Computed values

## Cu6VWSe8 (space group F-43m)
DFT (r2SCAN) results
site moments (V): 0.96 μB
site moments (W): 0.03 μB

## Co2Fe5 (space group I4/mmm, No. 139)
DFT (r2SCAN) results
site moments (Co): 1.92 μB

## CrV2As4 (space group C2/m, No. 12)
DFT (r2SCAN) results
site moments (V): 0.91 μB
site moments (Cr): 2.51 μB

## Rh3Mg2Te (space group P-3m1, No. 164)
DFT (r2SCAN) results
site moments (Te): 0.05 μB

## CoFe14Ge (space group Cmmm, No. 65)
DFT (r2SCAN) results
site moments (Co): 1.99 μB
site moments (Ge): -0.09 μB

## Pa3LiRb4Te8 (space group R-3m, No. 166)
r2SCAN+rVV10 results
site moments (Pa): 1.23 μB

## RuMn2Ti3Si3 (space group Amm2, No. 38)
DFT (r2SCAN) results
site moments (Ru): 0.24 μB

## AlFe6Ge (space group P4/mmm, No. 123)
DFT (r2SCAN) results
site moments (Al): -0.12 μB
site moments (Ge): -0.08 μB

## Hg3Na4CsF12 (space group Im-3, No. 204)
DFT (r2SCAN) results
site moments (Hg): 0.11 μB
site moments (F): 0.06 μB

## ZnAgYLa (space group P4mm, No. 99)
DFT (r2SCAN) results
site moments (La): 0.09 μB

## Co10GeB3 (space group Fm-3m, No. 225)
DFT (r2SCAN) results
site moments (Ge): -0.03 μB
site moments (B): -0.09 μB

## MnAg2TlCl6 (space group P1, No. 1)
r2SCAN+U+rVV10 results
site moments (Mn): 4.46 μB